DFT results

Formula & Space group & System & Theory & Remark & Result \\
\hline
ZrTiH2 & Pm & - & PBE & - & mean density of states in a window of roughly ±0.4 eV centred on E_F 0.640 states/eV per atom \\
Fe4O3F5 & Amm2 & neutral O vacancy (V_O) (site 2 of 3), 24-atom simulation cell & LAK & - & mean density of states in a window of roughly ±0.4 eV centred on E_F 0.405 states/eV per atom; spin polarization ratio near the Fermi energy -22.13 %; net μ_spin per cell 1.922 Bohr magnetons; highest spin moment of any atom 3.990 Bohr magnetons \\
ZrMoS4 & P-6m2 & S-site Br (Br_S) (next to 3 Zr), on 1 of 16 sublattice sites & PBE & doubtful & mean density of states in a window of roughly ±0.4 eV centred on E_F 0.259 states/eV per atom \\
SrTiNi2Sb2 & R3m & - & vdW-DF-cx & - & mean density of states in a window of roughly ±0.4 eV centred on E_F 0.309 states/eV per atom \\
PtSTe & P-3m1 & neutral S antisite on the Pt site (S_Pt) (next to 6 S), 24-atom simulation cell & PBE+D3(BJ) & - & mean density of states in a window of roughly ±0.4 eV centred on E_F 0.365 states/eV per atom \\
Li3Mg5 & Im-3m & - & PBE & - & mean density of states in a window of roughly ±0.4 eV centred on E_F 0.358 states/eV per atom; ΔH_mix from the Im-3m end members Li and Mg -65.21 meV per atom; max. Γ phonon freq. (computed cell) 323.3 cm^-1 \\
PtPdNi2Si4 & Pm & - & r2SCAN & - & mean density of states in a window of roughly ±0.4 eV centred on E_F 0.278 states/eV per atom \\
Ti3Co3Ge2Si & P3 & neutral Co vacancy (V_Co), 27-atom simulation cell & r2SCAN & - & mean density of states in a window of roughly ±0.4 eV centred on E_F 0.651 states/eV per atom \\
CaPt5 & P6/mmm & Ca-site Sr (Sr_Ca), on 1 of 6 sublattice sites & PBE & - & mean density of states in a window of roughly ±0.4 eV centred on E_F 0.664 states/eV per atom \\
ordered PtSeTe0.5S0.5 & Pm & - & vdW-DF2 & - & mean density of states in a window of roughly ±0.4 eV centred on E_F 0.268 states/eV per atom \\
Ru2ZnGe & P4/mmm & neutral Zn antisite on the Ge site (Zn_Ge), 32-atom simulation cell & PBEsol & - & mean density of states in a window of roughly ±0.4 eV centred on E_F 0.938 states/eV per atom \\
HfSnSeSTe2 & - & 2D sheet & PW91 & - & mean density of states in a window of roughly ±0.4 eV centred on E_F 0.260 states/eV per atom \\
CaGa2Si2 & I4/mmm & - & revTPSS & - & mean density of states in a window of roughly ±0.4 eV centred on E_F 0.328 states/eV per atom \\
LiTi2O4 & I41/amd & neutral O vacancy, 28-atom cell & PBEsol & - & mean density of states in a window of roughly ±0.4 eV centred on E_F 0.391 states/eV per atom \\
Si2CGe & P-4m2 & Si-site Al (Al_Si) (next to 4 C), doped with 25% aluminum & TPSS & - & mean density of states in a window of roughly ±0.4 eV centred on E_F 0.141 states/eV per atom \\
ordered Sn0.5Ge0.25Si0.25 & P3m1 & neutral Si antisite on the Sn site (Si_Sn) (next to 3 Ge and 1 Si), 32-atom simulation cell & rev-vdW-DF2 & - & mean density of states in a window of roughly ±0.4 eV centred on E_F 0.158 states/eV per atom \\
NbMoN2 & P-6m2 & Mo-site Ti (Ti_Mo), on 1 of 9 sublattice sites & r2SCAN+rVV10 & - & mean density of states in a window of roughly ±0.4 eV centred on E_F 0.414 states/eV per atom \\
Pt2Mo-type VNi2 & Immm & Ni-site Pt (Pt_Ni), doped with 25% platinum & PBE & - & mean density of states in a window of roughly ±0.4 eV centred on E_F 0.795 states/eV per atom \\
scandium monoselenide (ScSe) & I4/mmm & -1.6% biaxial strain in the (001) plane & PBE & - & mean density of states in a window of roughly ±0.4 eV centred on E_F 0.611 states/eV per atom \\
TaMo3S8 & P-6m2 & neutral Mo vacancy (V_Mo) (site 1 of 2), 36-atom simulation cell & vdW-DF-cx & - & mean density of states in a window of roughly ±0.4 eV centred on E_F 0.402 states/eV per atom \\
MoPt2Si3 & Pmc21 & Sb substituting for Si (next to 1 Mo, 5 Pt and 2 Si), 1 in 12 & PBE+rVV10L & - & mean density of states in a window of roughly ±0.4 eV centred on E_F 0.237 states/eV per atom \\
Hf4TiCN4 & Cm & - & PBE & - & mean density of states in a window of roughly ±0.4 eV centred on E_F 0.292 states/eV per atom \\
ordered Zr0.5Ti0.5Si2 & Amm2 & neutral Ti vacancy (V_Ti), 30-atom simulation cell & PBEsol & - & mean density of states in a window of roughly ±0.4 eV centred on E_F 0.265 states/eV per atom \\
ordered PdGe0.25Si0.75 & R3 & Ge-site Sn (Sn_Ge), on 1 of 4 sublattice sites & PBE & - & mean density of states in a window of roughly ±0.4 eV centred on E_F 0.376 states/eV per atom \\